{"compound": "TiW", "space_group": "Cmmm", "method": "r²SCAN", "remark": "without LO-TO splitting", "maximum zone-center phonon frequency (no LO-TO splitting) [cm⁻¹]": 240}
{"compound": "Nb₃B₄", "space_group": "Immm", "system": "+3% shear deformation between [010] and [001]", "method": "r²SCAN", "remark": "without LO-TO splitting", "maximum zone-center phonon frequency (no LO-TO splitting) [cm⁻¹]": 749}
{"compound": "Zn₂Hg₂SeTe₃", "space_group": "P3m1", "method": "r²SCAN", "remark": "without LO-TO splitting", "maximum zone-center phonon frequency (no LO-TO splitting) [cm⁻¹]": 185}
{"compound": "RbSrSbCl₆", "space_group": "P312", "system": "in the unit cell of RbCaSbCl₆", "method": "PET-OMAD-S+D3(BJ) (machine-learned potential)", "remark": "doubtful: it relaxed to a cell whose proportions differ from the given one's by over 8%; without LO-TO splitting", "maximum zone-center phonon frequency (no LO-TO splitting) [cm⁻¹]": 250}